DFT results

| compound | symmetry | case | theory | result |
|---|---|---|---|---|
| CaBi2O6 | P-31m | - | r2SCAN | energy of the next band above the CBM at the same k-point, relative to the CBM 2.33 eV; minimum VB1–VB2 splitting over states near the VBM 0.10 eV; effective hole mass m_h* along the direction of smallest mass 2.32 m_e; effective hole mass m_h* along the direction of largest mass 11.95 m_e; depth of the highest opposite-spin valence state below the valence band maximum 0.00 eV; separation ΔE between the top valence band and the next lower band at the hole band edge 0.49 eV |
| Cu2BeSiTe4 | No. 7 | - | HSE06 | calculated E_gap 1.3 eV |
| TiNb3C4 | No. 65 | - | r2SCAN | calculated E_gap 0.0 eV |
| CaTa2O6 (calcium metatantalate) | No. 62 | - | HSE06 | K_HSE06 135 GPa; modulus of rigidity from HSE06 84 GPa; Young's modulus E from the HSE06 hybrid functional 209 GPa |
| K8Tl3MgNbO3F12 | No. 107 | - | r2SCAN | net spin moment 0.0 μB per atom |
| MgBe4Ga2Si2N8 | No. 13 | - | r2SCAN | net spin moment 0.0 μB per atom |
| PtSiS | No. 29 | (010) slab | r2SCAN+rVV10 | γ_surf 1.0 J/m^2 |
| MgTi2B6 | No. 12 | - | PBEsol | net spin moment 0.0 μB per atom |
| Sr12Ga4Al10O32Te | No. 82 | - | r2SCAN | calculated density 3.86 g/cm^3; energy relative to the most stable decomposition products 14 meV atom⁻¹; cohesive energy (E_coh) 5.78 eV/atom |
| Zr34Mo2O37 | No. 38 | (031) slab | r2SCAN | γ_surf 1.6 J/m^2 |
| Cd7P2O4S6F4 | No. 81 | - | r2SCAN+rVV10 | calculated density 4.33 g/cm^3; energy relative to the most stable decomposition products 28 meV atom⁻¹; cohesive energy (E_coh) 3.73 eV/atom |
| CuBe2AlTe4 | No. 121 | - | HSE06+D3 | average volume per atom 24 Å³ per atom |